{"formula": "Y2Sc4O9", "sg": "Cm", "case": "sulfur on the oxygen site (site 7 of 9), doped with 3.7% sulfur", "xc": "HSE06", "theoretical widest gap near the Fermi level [eV]": 4.323, "theoretical gap between filled and empty levels [eV]": 4.323}
{"formula": "Ti3Cu2Al4", "sg": "C2/m", "case": "(001) facet, 6.8 Å slab", "xc": "optB88-vdW", "work function [eV]": 4.5}
{"formula": "La2Pd2AlGa3Ge2", "sg": "C2", "xc": "mBEEF", "density of states within about 0.4 eV of the Fermi level [states/eV per atom]": 0.267}
{"formula": "Zr4AuIn3", "sg": "P4/mmm", "case": "neutral gold on the indium site (site 1 of 2), pure-element reservoirs, 32-atom supercell", "xc": "r2SCAN+SOC", "formation energy [eV]": -0.1}
{"formula": "TiNbRu3Al", "sg": "Amm2", "xc": "r2SCAN", "volume [Å³ per atom]": 15}
{"formula": "Cs2InBiI6", "sg": "R-3", "xc": "LDA", "theoretical smallest direct gap [eV]": 0.882}
{"formula": "HfZrAg", "sg": "P4/mmm", "xc": "PET-MAD-S 1.6 (machine-learned potential)", "shear modulus (Hill average) [GPa]": 44.85, "Young's modulus (Hill average) [GPa]": 117.1, "elastic constant C11 [GPa]": 143.3, "elastic constant C12 [GPa]": 61.13, "elastic constant C13 [GPa]": 90.18, "elastic constant C33 [GPa]": 136.4}
{"formula": "WMn2Si", "sg": "Fm-3m", "case": "(110) facet, 4.1 Å slab", "xc": "PBEsol", "work function [eV]": 4.8}
{"formula": "beta-InSe", "sg": "P63/mmc", "case": "Nb substituting for Se, 1 in 16", "xc": "B1WC", "net spin moment of the cell [μB]": 1, "largest spin moment on one atom [μB]": 0.659}
{"formula": "Sc2BiSbTe6", "sg": "Pm", "case": "sheet, 2 layers", "xc": "rev-vdW-DF2", "remark": "doubtful", "ionization energy [eV]": 5.9}
{"formula": "Au4Ag5", "sg": "I4/mmm", "case": "(110) facet, 12.2 Å slab", "xc": "PET-OMat-S (machine-learned potential)", "surface energy [J/m²]": 0.8}
{"formula": "Ti2WNb2C5", "sg": "R3m", "case": "neutral carbon vacancy (next to 6 Nb), pure-element reservoirs, 40-atom supercell", "xc": "PBEsol", "formation energy [eV]": 0.3}